Simulation summary

the second intermediate in the aqueous cleavage of the Sc-N bond of Sc(OH)F(H2O)-NHSc(OH)2(H2O) (a cluster model of ScN) by HF2⁻, 3 further explicit waters, etchant at 1 mol/L, a path on which the metal first binds the new group; at this point: with the bond whole and a new group other than water on the metal by ωB97M-V/SMD//B3LYP-D4 → Sc-N Wiberg bond order (bond to the leaving group) 0.38, intrinsic atomic orbital charge on the central Sc 1.41 e, intrinsic atomic orbital charge on the leaving N -1.04 e